Calculated properties

Formula & Functional & Remark & Result \\
\hline
β-(InxGa1−x)2O3 (x = 0.125)/β-(AlxGa1−x)2O3 (x = 0.125) heterojunction on β-Al0.25Ga1.75O3(−201) & a dielectric-dependent hybrid+SOC & this method failed a lab check: barrier for holes & VBM of β-In0.25Ga1.75O3 relative to β-Al0.25Ga1.75O3 0.160 eV \\
a-Ga2O3 in contact with In2AsP & r2SCAN & a learned potential made the glass; this method failed its lab check & ρ (insulator) 4.987 g/cc; optical permittivity of the dielectric 3.396 \\
rock salt-structured BaO(001)/Ta(110) interface & r²SCAN+rVV10 & this method failed a lab check: a work of adhesion's change between two substrates & interface separation energy 1.52 J/m2; work of adhesion (lesser of the work of separation and twice the metal surface energy) 1.52 J/m2; contact angle (CA) 118 deg \\
film of cubic ScF3(110) on cubic BeTe(110) & r²SCAN+rVV10 with HSE06 band edges & - & VBM of ScF3 relative to BeTe -6.55 eV; CBM of ScF3 relative to BeTe -0.14 eV \\